First-principles data

We ran DD-RSH-CAM on iodine replacing phosphorus in cubic ordered In0.25Al0.75P [P-43m] (ordered phase of the alloy) (remark: this charge state isn't settled) and found that its d_min(I–Al), q = +2 is 2.79 Å, its I dopant offset from the lattice site at q = +2 is 0.02 Å, its d_min(I–Al), q = +1 is 2.77 Å, its I dopant offset from the lattice site at q = +1 is 0.04 Å, its d_min(I–Al), q = 0 is 2.76 Å and its I dopant offset from the lattice site at q = 0 is 0.24 Å.